DFT results

Q: What does GGA-PBE give for C substituting for B in ScCo3B2 [P6/mmm] (25% C)?
A: The cell parameter a is 4.885 Å, the unit-cell edge length c is 2.933 Å, the average of the 6 shortest interatomic distances from the doping site is 1.988 Å and the relative change in volume per atom is -1.230 %.

Q: What does GGA-PBEsol give for a freestanding sheet of CuAl2S4?
A: The cell parameter a is 3.544 Å and the out-of-plane distance between the outermost atoms is 9.108 Å.

Task: estimate the GGA-PBE result for CdHgSSe [R3m, rhombohedral].
Answer: cell parameter a 4.313 Å and unit-cell edge length c 21.15 Å

Task: estimate the PBE+D3(BJ) result for tantalum replacing tungsten (site 1 of 4) in ordered WS1.75Se0.25 [P3m1, trigonal] (1 out of 16).
Answer: cell parameter a 3.182 Å, unit-cell edge length c 24.27 Å, average of the 6 shortest interatomic distances from the doping site 2.434 Å and relative change in volume per atom 0.131 %

Task: estimate the r²SCAN result for silver replacing palladium in PdNiGaAs [Pmn21, orthorhombic] (1 out of 8).
Answer: cell parameter a 3.478 Å, lattice constant b 5.683 Å, unit-cell edge length c 6.087 Å, average of the 10 shortest interatomic distances from the doping site 2.725 Å and relative change in volume per atom 0.885 %

Task: estimate the PBE+D3(BJ) result for phosphorus replacing selenium (site 2 of 2) in InGa3Se2S2 [P3m1, trigonal] (1 out of 8).
Answer: cell parameter a 3.764 Å, unit-cell edge length c 15.58 Å, average of the 3 shortest interatomic distances from the doping site 2.318 Å and relative change in volume per atom -1.261 %

Q: What does GGA-PBE give for HfMoC2 [P-3m1, trigonal]?
A: The cell parameter a is 3.155 Å and the unit-cell edge length c is 5.544 Å.

Task: estimate the GGA-PBE result for Cd substituting for Zn in B2 MnZn [Pm-3m] (1 in 16).
Answer: cell parameter a 3.036 Å, average of the 8 shortest interatomic distances from the doping site 2.708 Å and relative change in volume per atom 1.789 %

Q: What does GGA-PBE give for Mo3C2P [R32, rhombohedral]?
A: The cell parameter a is 5.280 Å and the unit-cell edge length c is 8.841 Å.

Q: What does GGA-PBEsol give for gallium replacing silicon (site 1 of 3) in PbSiC2 [P3m1, trigonal] (dopant: Ga, 11.1%)?
A: The cell parameter a is 3.400 Å, the unit-cell edge length c is 16.95 Å, the average of the 4 shortest interatomic distances from the doping site is 2.135 Å and the relative change in volume per atom is 0.885 %.

Task: estimate the r²SCAN result for Cd2Zn2S3Se [Pm, monoclinic].
Answer: cell parameter a 6.967 Å, lattice constant b 4.025 Å, unit-cell edge length c 7.015 Å and conventional unit cell angle β 109.3 deg

Task: estimate the GGA-PBEsol result for a slab model of the (11-20) surface of TiN (roughly 7 angstroms thick).
Answer: cell parameter a 2.675 Å, lattice constant b 4.972 Å, average nearest-neighbor distance ⟨d_NN⟩ 2.015 Å and out-of-plane distance between the outermost atoms 5.485 Å

Task: estimate the GGA-PBE result for hafnium replacing zirconium in ordered Zr0.5Ti0.5Si [Pmn21, orthorhombic] (12.5% Hf-doped, at a (001) biaxial strain of -3% (ordered structure's axes)).
Answer: cell parameter a 3.616 Å, lattice constant b 6.568 Å, unit-cell edge length c 5.263 Å, average of the 7 shortest interatomic distances from the doping site 2.739 Å and relative change in volume per atom -0.054 %

Q: What does GGA-PBEsol give for tellurium replacing sulfur in β-HgS (1 out of 16)?
A: The cell parameter a is 5.927 Å, the average of the 4 shortest interatomic distances from the doping site is 2.767 Å and the relative change in volume per atom is 1.984 %.

Task: estimate the PBE+D3(BJ) result for W substituting for Mo in TaMoS2Te2 [P-6m2] (1 in 4).
Answer: cell parameter a 3.280 Å, unit-cell edge length c 13.28 Å, average of the 6 shortest interatomic distances from the doping site 2.428 Å and relative change in volume per atom 0.161 %

Task: estimate the GGA-PBE result for gallium replacing tin in Sn2TiGeSe8 [P-4, tetragonal] (1 out of 4).
Answer: cell parameter a 6.027 Å, unit-cell edge length c 10.23 Å, average of the 4 shortest interatomic distances from the doping site 2.447 Å and relative change in volume per atom -3.621 %

Task: estimate the r²SCAN result for AlCl3 [Pm-3m, cubic].
Answer: cell parameter a 4.644 Å, calculated density 2.210 g cm⁻³, average nearest-neighbor distance ⟨d_NN⟩ 2.322 Å and Cl–neighbour distance averaged over the 2 closest atoms 2.322 Å
In experiments on AlCl3 (hexagonal), the density is 2.44 g/cm³ (298 K, fused).

Task: estimate the GGA-PBEsol result for manganese replacing molybdenum in WC-type MoC (dopant: Mn, 5.56%).
Answer: cell parameter a 2.882 Å, unit-cell edge length c 2.795 Å, average of the 6 shortest interatomic distances from the doping site 2.127 Å and relative change in volume per atom -1.198 %

Q: What does GGA-PBE give for Zn substituting for Li in LiSr3SbO6 [R-3c] (1 in 4)?
A: The cell parameter a is 9.929 Å, the unit-cell edge length c is 11.38 Å, the average of the 6 shortest interatomic distances from the doping site is 2.284 Å and the relative change in volume per atom is 1.588 %.

Task: estimate the r²SCAN result for carbon replacing nitrogen (site 1 of 5) in ordered Sc0.625Al0.375N [P-6m2, hexagonal] (dopant: C, 4.17%).
Answer: cell parameter a 3.600 Å, unit-cell edge length c 17.46 Å, average of the 5 shortest interatomic distances from the doping site 2.143 Å and relative change in volume per atom 0.463 %

Task: estimate the GGA-PBEsol result for In2GaAlSb4 [Pmm2].
Answer: cell parameter a 4.484 Å, lattice constant b 8.955 Å, unit-cell edge length c 6.308 Å, calculated density 5.332 g cm⁻³, average nearest-neighbor distance ⟨d_NN⟩ 2.707 Å and Sb–neighbour distance averaged over the 4 closest atoms 2.741 Å

Q: What does r²SCAN give for ordered Cd0.2Hg0.8S [Imm2, orthorhombic]?
A: The cell parameter a is 4.195 Å, the lattice constant b is 20.95 Å, the unit-cell edge length c is 5.921 Å, the calculated density is 6.860 g cm⁻³, the average nearest-neighbor distance ⟨d_NN⟩ is 2.561 Å and the minimum interatomic distance is 2.548 Å.

Q: What does GGA-PBE give for pyrochlore Pb2Ta2O7 [Fd-3m, cubic]?
A: The cell parameter a is 10.81 Å.

Q: What does GGA-PBEsol give for Sn3GeO8 [Immm]?
A: The cell parameter a is 6.256 Å, the lattice constant b is 6.616 Å and the unit-cell edge length c is 6.638 Å.